Calculated properties

LAK on r²SCAN geometries gives a Zn atom (bonded to 4 O; 3.18 Å from the defect) at an O vacancy (charge 0; the missing O was bonded to 2 In, 1 Ga and 1 Zn; nearest metals In at 2.3 Å, In at 2.4 Å, Zn at 2.5 Å, Ga at 3.0 Å and Zn at 3.2 Å) in amorphous multicomponent oxide with In, Ga and Zn cations in a mole ratio of 2:1:3 (remark: such values missed their lab check; a learned potential made the glass) a quadrupole coupling C_Q of ⁶⁷Zn of -17.0 MHz. rev-vdW-DF2 predicts that atomic H adsorbed on Rh(211) precovered with 2.8 CH2CHCH2 per nm² (1.07 nm² cell) has a shortest bond from adsorbate H to surface Rh of 1.84 Å. DD-PBE0 on HSE06 geometries predicts that Sn on Hf's site next to Sn on Hf's site in monoclinic HfO2 (P21/c) (charge -1, spin 1/2, about C1 symmetry, nucleus: Hf with 7 O at 2.06 to 2.24 Å, 4.0 Å from the atom with the most spin) (remark: this charge is never the stable one; the isotropic part lacks core polarization) has an isotropic ¹⁷⁷Hf hyperfine coupling a of 9.29 MHz and an axial ¹⁷⁷Hf hyperfine coupling b (A∥ = a + 2b) of 0.91 MHz. ωB97X-D3(BJ) predicts that the IrCl3 + SiH2Cl2 → Ir(SiHCl2)Cl2 + HCl silylation transition state in the gas phase (triplet path, step 2 of 2) has a H-Cl distance (bond that the reaction forms) of 1.68 Å and a H-Cl Mayer bond order (bond that the reaction forms) of 0.36. PBEsol on r²SCAN+rVV10 geometries gives a shorted FeCAP made of (001)-oriented Pca21 Hf$_{0.5}$Zr$_{0.5}$O$_{2}$ and (111)-oriented, titanium-terminated TiN electrodes (8 cation planes (ordered alloy), rock-salt TiN under strain to fit the film, abrupt single-domain interfaces, polarization taken relative to cubic fluorite, Pt for the metal of the electrode's first plane at the top interface, polarized toward the top interface) (remark: the same calculation in HSE06 missed its lab check; an electrode reconstructed) an electron barrier (interface that the polarization points away from) of 0.93 eV, an electron barrier (interface that the polarization points toward) of 2.50 eV, a hole barrier (interface that the polarization points away from) of 3.15 eV and a hole barrier (interface that the polarization points toward) of 1.58 eV. harmonic transition-state theory on optB88-vdW//rev-vdW-DF2 gives the reaction Mo(PhMe)* → Mo* + PhMe* on Mo(110) (remark: the same calculation in rev-vdW-DF2 missed its lab check on barriers; an adsorbate's ring lies on the surface, and has nearly left its metal) a log10 of the forward rate constant in s⁻¹ (200 °C) of 9.5, a log10 of the forward rate constant in s⁻¹ (300 °C) of 10.2 and a log10 of the forward rate constant in s⁻¹ (400 °C) of 10.6. BEEF-vdW + harmonic transition-state theory on rescaled rev-vdW-DF2 geometries and vibrations gives outward nitrogen transport at the (10$\bar{1}$1)-oriented ruthenium surface (N coverage 1.5 nm⁻², lowest-energy subsurface site (depth ≤ 2.15 Å) → lowest-energy adsorption site) (remark: the same calculation in rev-vdW-DF2 missed its lab check) a log10 of the rate constant in s⁻¹ (200 °C) of 12.1, a log10 of the rate constant in s⁻¹ (300 °C) of 12.3 and a log10 of the rate constant in s⁻¹ (400 °C) of 12.5. DFT (PBEsol) gives the band of the bend of CH bonded to two C and Ir (the 6th highest in wavenumber of 8 such; one mode per cell) at the reacting site after the step O-H* + Ir(EtCp)(cod) → O-Ir(cod)* + EtCpH (cod = 1,5-cyclooctadiene) on α-cristobalite SiO2(101) with 4.9 single silanols per nm² (1.6 nm² cell) (remark: such values missed their lab check in r2SCAN+rVV10; another conformer than in r2SCAN+rVV10; the product may have lower forms) a harmonic wavenumber of 920 cm-1. binary-encounter-Bethe (BEB) theory on G0W0 levels//ωB97X-D3(BJ) gives gaseous Si(SiCl3) (name: (trichlorosilyl)silicon) (remark: not checked against measurements) a total electron-impact ionization cross section at 50 eV of 16.9 Å², a total electron-impact ionization cross section at 70 eV of 17.1 Å², a total electron-impact ionization cross section at 100 eV of 16.0 Å², a total electron-impact ionization cross section at 200 eV of 11.9 Å², a total electron-impact ionization cross section at 500 eV of 6.66 Å² and a total electron-impact ionization cross section at 1000 eV of 3.95 Å². r2SCAN meta-GGA predicts that a Zn$_{Y}$ center in cubic Y$_{2}$O$_{3}$ (Ia$\bar{3}$) (Y site with 6 O ligands, mean bond length 2.28 Å, net spin moment 1 μB when the charge is -2 and 0 μB when it is -3) (remark: it has rearranged away from the named sites; one charge is never the lowest (negative U); the host also self-traps holes; such energies were too low in their lab check) has a vertical emission energy if radiative (hole capture at charge -3) of 2.98 eV. harmonic transition-state theory on r²SCAN+rVV10//rev-vdW-DF2 gives the reaction Ir(CH2CHCHCH2)(Cp)* + O* → Ir(cyclo[CCHCHCHCH])(CH2CHCHCH2)* + OH* on Ir(211) precovered with 7.7 O per nm² (1.82 nm² surface supercell) (remark: the same calculation in rev-vdW-DF2 missed its lab check on clean surfaces' barriers; may be too fast, as any rise to the separated fragments isn't counted) a log10 of the forward rate constant in s⁻¹ (200 °C, per site at unit coverages) of 5.3, a log10 of the forward rate constant in s⁻¹ (300 °C, per site at unit coverages) of 6.5 and a log10 of the forward rate constant in s⁻¹ (400 °C, per site at unit coverages) of 7.4. RPBE//r²SCAN+rVV10 gives the ligand transfer F* + Ga(CH3)3 → CH3* + GaF(CH3)2, which hands CH3 to a top Zr atom (originally bonded to 6 F) on ($\bar{1}$11)-oriented β-ZrF$_{4}$ surface (surface unit cell of 1.80 nm²) (remark: not checked against measurements) an adsorption energy before reaction (negative if bound) of 0.23 eV, a reaction energy (from the separated reactants to the separated products) of 1.17 eV, a reaction energy (from the separated reactants to the adsorbed products, before desorption) of 0.56 eV and a desorption energy of the gaseous product of 0.61 eV. optB88-vdW//rev-vdW-DF2 predicts that Al(EtCp)(CH3) adsorbed on Al-terminated Ni2Al3(10-11) (remark: the same calculation in rev-vdW-DF2 missed its lab check; an adsorbate's ring lies on the surface, and has nearly left its metal) has a formation energy (against Al(s), CH4(g) and H2(g)) of 5.95 eV. TASK on r²SCAN+rVV10 geometries predicts that germanium-doped γ-InSe, R3m, with Ge substituting for 3.12% of the In atoms (5.3×10²⁰ /cm³) (bulk vdW solid, neutral dopant array, site coordinated by 3 Se plus 1 In in the upper half of the layer (z), undoped-host lattice parameters from r2SCAN+rVV10, site point group 3m, SOC off) (remark: not checked against measurements; another form is close in energy, and other methods may prefer it) has a calculated mean energy of the majority-spin impurity band in the gap (above the valence band edge) of 1.05 eV, a calculated bottom of the majority-spin impurity band in the gap (above the valence band edge) of 0.92 eV, a calculated top of the majority-spin impurity band in the gap (above the valence band edge) of 1.09 eV, a filling of the majority-spin impurity band in the gap of 100 %, a share on Ge of the majority-spin impurity band in the gap of 23 % and a share on Ge's neighbors of the majority-spin impurity band in the gap of 48 %. DFT (PBEsol) predicts that layered hexagonal AlN co-doped with 8.33 cat% Ga and 8.33 cat% Gd, held flat (σ = 0, single SQS configuration, Al$_{40}$Ga$_{4}$Gd$_{4}$N$_{48}$) (remark: not checked against measurements) has a lattice constant a of 3.370 Å and a lattice constant c of 4.287 Å. r2SCAN meta-GGA predicts that tin substituting for copper at the coincidence interface of Al-terminated θ-phase CuAl$_{2}$(001) with TiN(001) (Γ = 1/0.72 atoms/nm², 1:4 interface supercell, twisted by 0°, TiN lattice strained 0.3% and 0.3%) (remark: this method missed its lab check; an idealized interface, with no sites tried inside the TiN) has a Rice-Wang change in the work of separation per solute atom (negative if embrittling) (solute on the TiN fracture surface) of -0.51 eV and a change in the work of separation per area (solute on the TiN fracture surface) of -0.11 J/m². r²SCAN+rVV10//rev-vdW-DF2 gives RuCl4(ads) → RuCl3(ads) + Cl(ads) on RuAl(100) (Al termination, Al precoverage 14.9 nm⁻²) (1.07 nm² cell) (remark: the same calculation in rev-vdW-DF2 missed its lab check on clean surfaces' barriers; the saddle has no imaginary mode on a rigid slab; the layer is metastable; the saddle is mainly another motion than the bond's breaking; may be bound too weakly, as this method favours another spin) an energy of the transition state relative to the gas-phase reactant of -6.14 eV and an energy of the transition state less that on the clean surface, both relative to the gas of 0.33 eV. HSE06 hybrid DFT gives the Cl$_{C}$–H$_{i}$ complex in 4H-SiC (C(k) site, total magnetization 0 μ_B (q = +2) and 1 μ_B (q = +1)) a mass-weighted displacement ΔQ between the charge states (+2/+1) of 1.56 amu^½ Å and a largest displacement of an atom between the charge states (+2/+1) of 0.27 Å. rev-vdW-DF2 gives the surface dissociation step SiFI2* + * → SiI2* + F* on Co/Si-terminated CoSi2(110) a F-Si distance in the transition state (breaking bond) of 2.16 Å, a magnitude of the transition state's imaginary frequency (rigid slab) of 149 cm-1, a net Bader charge on the adsorbate in the transition state of -0.51 e and a zero-point correction to the forward barrier of -0.02 eV. rev-vdW-DF2//r²SCAN+rVV10 predicts that the removal of one surface atom as GeBr2(g) on H-passivated Ge(110) (one H per top Ge atom) in which 2.2 H/nm² have been swapped for Br (surface unit cell of 1.36 nm²) (remark: not checked against measurements; an upper bound) has a removal energy (at the easiest site found, with any ligands taken from the surface) of 3.23 eV. r2SCAN meta-GGA predicts that a Si dangling bond (backed by two Si and one O) near the interface of HfSiO4 on Si(001) (0.6 Å into the Si from interface 2, the lower (001) face of Si against HfSiO4, total charge 0, reaction: Si-Cl + H2O → Si-OH + HCl) (remark: one path at one site in one model; more than one step, with one saddle converged; not checked against measurements) has a forward barrier of 1.56 eV and a reverse barrier of 0.18 eV. harmonic transition-state theory on r²SCAN+rVV10//rev-vdW-DF2 predicts that SiH$_{3}$CH$_{3}$* → SiH$_{2}$CH$_{3}$* + H* on Cl-precovered Ni/Si-terminated NiSi(111) (6.9 Cl/nm²) (1.16 nm² surface supercell) (remark: the same calculation in rev-vdW-DF2 missed its lab check on clean surfaces' barriers; the saddle has no imaginary mode on a rigid slab; the surface itself rearranges) has a log10 of the forward rate constant in s⁻¹ (200 °C) of 11.6, a log10 of the forward rate constant in s⁻¹ (300 °C) of 11.6 and a log10 of the forward rate constant in s⁻¹ (400 °C) of 11.7. r²SCAN-D4//ωB97X-D3(BJ) predicts that the gas-phase ligand-exchange reaction Rh(CH$_{2}$CHCH$_{2}$)(CO)$_{2}$ + SiCl(CH$_{3}$)$_{3}$ → RhCl(CO)$_{2}$ + Si(CH$_{2}$CHCH$_{2}$)(CH$_{3}$)$_{3}$ (remark: not checked against measurements) has a transition-state enthalpy at 298 K (relative to the separated reactants, singlet path, step 2 of 2) of 108.0 kJ/mol. HSE06 ΔSCF on r²SCAN+rVV10 geometries predicts that an O atom (bonded to H and P; donating an H bond to O) of intact adsorbed BuPO3H2 on a-Al$_{2}$O$_{3}$ with OH coverage of 7.2 nm⁻² (surface coverage 0.45 nm⁻²) (remark: not checked against measurements; one small patch, and a learned potential made the glass; the surface is metastable, as it has a lower form) has a core-level O 1s binding-energy shift (relative to O bonded to H and P in gaseous BuPO3H2) of -1.48 eV. r²SCAN+rVV10 gives a bilayer of MoSSe (S-Mo-Se from the bottom) on MoSSe (Se-Mo-S from the bottom) sliding from AbA BcB to AbA CaC stacking (under a vertical pressure of 8 GPa, sites lettered from the bottom, anions in capitals) (remark: not checked against measurements) a lattice constant (fixed at the lone layer's) of 3.236 Å, a magnitude of the electrostatic potential step across a lone MoSSe layer on this lattice of 0.741 V, a change in the electrostatic potential step (vacuum above minus below) of 305.3 mV, a switchable 2D polarization (half the magnitude of the change in the vertical dipole per area) of 1.351 pC/m, a sliding barrier of 57.64 meV per unit cell and a sliding barrier per area of 6.358 meV/Å². HSE06 at r²SCAN's lattice predicts that the Be$_{Al}$–V$_{As}$ complex in zinc-blende AlAs (charge state +2, C_3v symmetry) has a mean distance from Be to 3 As neighbours (for the defect's Be, 64-site cell, one k-point) of 2.211 Å. r²SCAN molecular dynamics predicts that one impact of a neutral 35 eV Ar atom on pristine amorphous InGaZnO$_{4}$ surface (polar angle 0°, aim offset 0.1 Å from the middle of the largest open gap between the top atoms, incoming line 1.13 Å from O (1.8 Å below top) and 1.83 Å from Zn (2.4 Å below top), 0 K substrate) (remark: one trajectory, not a mean; a learned potential made the glass) has a kinetic energy of the atoms that stay (at the run's end, after 432 fs) of 10.50 eV, a gain in potential energy (at the run's end, after 432 fs) of 11.90 eV and an energy carried off by the damping that stands for the surrounding solid (at the run's end, after 432 fs) of 10.43 eV. harmonic transition-state theory on optB88-vdW//rev-vdW-DF2 predicts that dissociation of adsorbed HCl into adsorbed Cl and H on Si-terminated PtSi(011) (lattice axes ordered b < a < c) precovered with 10.1 F per nm² (1.58 nm² surface supercell) (remark: the same calculation in rev-vdW-DF2 missed its lab check on clean surfaces' barriers; the surface itself rearranges; the layer rearranges into a lower form than its reference; an adsorbed state may be short-lived; the layer has a lower arrangement that the search missed; the barrier may be far too high, as the path may not begin at the reactant's lowest pose; counts from the reactant's rearranged layer; the top may be too high, as its layer is in a higher form than the reactant's; may include a further rebuilding of the surface; the saddle is mainly another motion than the bond's breaking) has a log10 of the forward rate constant in s⁻¹ (200 °C) of 5.4, a log10 of the forward rate constant in s⁻¹ (300 °C) of 6.3 and a log10 of the forward rate constant in s⁻¹ (400 °C) of 7.0. HSE06 hybrid DFT predicts that Fe on Ga's site next to Ge on Ga's site in wurtzite GaN (P63mc) (charge 0, spin 2, about C1 symmetry, nucleus: N with 1 Ge at 1.83 Å, 2 Ga at 1.95 Å and 1 Fe at 2.10 Å, 2.1 Å from the atom with the most spin) has a net p spin on the atom (in its PAW sphere) of 0.020 electrons. B2GP-PLYP-D3(BJ)//ωB97X-D3(BJ) gives the gas-phase dissociation NiH(iPr-amd) → Ni(iPr-amd) + H (iPr-amd: N,N'-diisopropylacetamidinato) (remark: not checked against measurements) a bond dissociation energy at 0 K of 2.05 eV. LAK on r²SCAN geometries gives an O atom (bonded to 3 Ga; 2.97 Å from the defect) at an O vacancy with one H 2.8 Å away (charge -1; as H on metal; the missing O was bonded to 3 Ga; the metals nearest to the vacant site are Ga at 1.5 Å, Ga at 1.7 Å, Ga at 2.2 Å, Ga at 3.2 Å and Ga at 3.3 Å) in indium gallium oxide (amorphous, 1 In per 5 Ga) (remark: such values missed their lab check; a learned potential made the glass; metals trap two of the electrons, and in HSE06 such forms are almost never as stable as charge +1) a quadrupole coupling C_Q of ¹⁷O of 4.48 MHz. HSE06 ΔSCF on r²SCAN+rVV10 geometries predicts that a Co atom (bonded to 5 C and Co; one of 2 alike) of intact adsorbed dicobalt hexacarbonyl tert-butylacetylene on bare monoclinic ZrO2(-111) (coverage 0.75 per nm²) (remark: not checked against measurements; at best metastable, as a reacted form is lower; less sure for a transition metal in a compound) has a core-level Co 2p3/2 binding-energy shift (relative to Co bonded to 5 C and Co in gaseous CCTBA) of -1.18 eV.